Within GFN1-xTB (tight binding), GeSi₂ (Imma, orthorhombic) (+1% uniaxial strain along [010], other dimensions held) is found to have an E_strain of 1.002 meV/atom and an applied uniaxial stress (σ > 0 for tension) of 1.402 GPa.